When an isolated slab with 2 metal-atom layers built from bulk ferroelectric Pca21 HfO₂ in the (111) orientation (4 adsorbed H₂O per face in a 45 Å² cell, negative face given 1 H⁺ taken from the positive face, polar direction c) is calculated with r²SCAN+rVV10 (remark: not checked against measurements; some molecules are loosely bound and turn easily; sensitive to the arrangement of H), the vacuum-level shift on going from the negatively to the positively polarised face is 1.02 eV and the IE shift vs. bare film (from bulk Ev, avg. of both faces) is -1.71 eV.